Formula  Case  Functional  Remark  Adsorption energy of the reactant before it reacts (negative values mean binding) [eV]  Reaction energy relative to the separated reactants [eV]
otherwise hydrogen-covered silicon (001)-(2×1) surface  reaction SbH3(g) → SbH2* + H* (dissociative adsorption) at the two atoms of one dimer (bare Si and bare Si), surface cell area 2.36 nm²  RPBE//r²SCAN+rVV10  not checked against measurements  -0.26  -2.13